First-principles data

Within PBE0, Zn6SeS2Te3 in P31m (remark: doubtful: it includes the strain energy of another functional's geometry) is found to have an energy of mixing from Zn2SeTe and Zn2STe in the P3m1 structure of -1.210 meV/atom.